Simulation summary

Task: estimate the r²SCAN result for the InCuPdHf(110) surface (space group F-43m) (6.8 Å film).
Answer: mean distance to the nearest neighbour 2.740 Å, distance between the film's outermost nuclei 4.811 Å and shortest distance between two atoms 2.702 Å

Q: What does r²SCAN give for the (100) surface of MgLaPd2Al (space group P4/nmm) (6.4 Å film)?
A: The mean distance to the nearest neighbour is 2.657 Å, the distance between the film's outermost nuclei is 4.537 Å and the shortest distance between two atoms is 2.423 Å.